First-principles data

* TiCrCl₆, 2D sheet: r2SCAN CBM depth below vacuum 5.16 eV
* Nb₂CuCS₂ [No. 156], neutral Sᵢ defect, relative to the pure elements, supercell of 24 atoms: HSE06 (remark: doubtful: it includes the strain energy of another functional's geometry) defect formation enthalpy ΔH_f 2.86 eV
* chalcopyrite copper indium diselenide, Rh_In defect, 1 in every 8 substituted: HSE06 (remark: doubtful: it includes the strain energy of another functional's geometry) energy of substitution 2.39 eV
* La₂ZnCrO₆ [No. 148], Ga_Zn defect, 1 in every 4 substituted: HSE06 calculated occupied-unoccupied gap 1.546 eV, net spin magnetic moment per cell 9 μ_B, maximum local spin moment 2.790 μ_B
* Ti₂GaN [No. 160]: PBEsol N(E) within ~0.2 eV of E_F 0.459 states/eV per atom, average band velocity magnitude at E_F 3.366 10⁵ m/s
* UFe4Al8 [C2/m], neutral Al vacancy (12-fold site), 26-atom cell, from the pure elements: r2SCAN (remark: doubtful: it includes the strain energy of another functional's geometry) defect formation enthalpy ΔH_f 2.81 eV
* Ruddlesden-Popper Ba2ZrO4 [I4/mmm], Ta substituting for Zr, 1 in 5: r²SCAN+D3(BJ) (remark: doubtful) net spin magnetic moment per cell 0.097 μ_B, maximum local spin moment 0.022 μ_B
* Mo4As5P [Cm]: HSE06 atomic volume 16.6 Å3/atom
* CaRhIn4 [Pmma], Sn substituting for In (next to 2 Ca, 8 In and 2 Rh), 1 in 16: HSE06 N(E) within ~0.4 eV of E_F 0.187 states/eV per atom
* ordered MoS₁.₂Se₀.₈ [No. 8], neutral Sᵢ defect, supercell of 30 atoms: HSE06+D3(BJ) calculated maximum bandgap in the neighbourhood of the Fermi energy 1.288 eV, calculated occupied-unoccupied gap 1.288 eV
* AgCuIn₂Bi₂ [No. 22], neutral Bi_Ag defect, supercell of 36 atoms: r2SCAN N(E) within ~0.4 eV of E_F 0.365 states/eV per atom
* NbSn [No. 63]: PBEsol calculated VBM–CBM gap 0.00 eV
* Sc₂Pd₂Sn [No. 127]: LAK (remark: doubtful: it includes the strain energy of another functional's geometry) heat of formation -0.76 eV per atom
* Sc6Zn5Si [Cmmm], neutral Sc-on-Zn antisite (site 2 of 3), 36-atom cell: HISS N(E) within ~0.4 eV of E_F 0.497 states/eV per atom
* KAuTe₂ [No. 127], (100) slab, 4.0-Å-thick slab: SCAN+rVV10 calculated VBM–CBM gap 1.20 eV
* ScHfCu [No. 107], (110) slab, 6.7-Å-thick slab: PBEsol N(E) within ~0.2 eV of E_F 1.184 states/eV per atom
* Ca₂Pt₂Cd [No. 71], (010) slab, 11.6-Å-thick slab: HSE06 N(E) within ~0.2 eV of E_F 0.264 states/eV per atom
* Ga₂Se₂Te [No. 109]: HISS calculated maximum bandgap in the neighbourhood of the Fermi energy 2.923 eV, calculated occupied-unoccupied gap 2.923 eV
* AuSn [No. 62], (100) slab, 8.7-Å-thick slab: LDA work function 4.57 eV
* ScTiPt [No. 189]: HSE06 (remark: doubtful: it includes the strain energy of another functional's geometry) heat of formation -1.00 eV per atom
* Tl₂ZnSiTe₄ [No. 121], neutral V_Tl defect, relative to the pure elements, supercell of 32 atoms: PBEsol defect formation enthalpy ΔH_f 0.96 eV
* VCo₂Si₃ [No. 160]: PBEsol N(E) within ~0.4 eV of E_F 0.494 states/eV per atom
* Ti₃CrCuTe₈ [No. 160]: r2SCAN ρ 6.048 g cm⁻³, mean NN distance 2.660 Å, cell parameter a 7.865 Å, lattice parameter c 19.68 Å, average distance between Ti and its 6 nearest neighbours 2.786 Å, average distance between Cr and its 6 nearest neighbours 2.766 Å
* FrTlCl3 [R-3], Rb substituting for Fr, 1 in 6: PBEsol cell parameter a 7.903 Å, lattice parameter c 18.64 Å, relative change in mean atomic volume -0.669 %